a mean-field microkinetic model on rev-vdW-DF2 (worse than guessing on published processes) gives thermally activated molybdenum ALD on (110)-oriented Mo with (η5-C5H5)Mo(CO)3H in the first half-cycle and HCOOH in the second (doses: 10 Pa for 2 s then 100 Pa for 10 s, with 5 s purges) (remark: this model missed its lab check; the model has no sink for the precursor's carbon, so any that stays limits growth; saturation is unsure, as dense layers rebuild the surface; no growth of Mo, with solid C favoured; that may be false, as this functional puts deposition too far uphill) a net growth per cycle of molybdenum at a deposition temperature of 100 °C of 0.00 atoms/nm².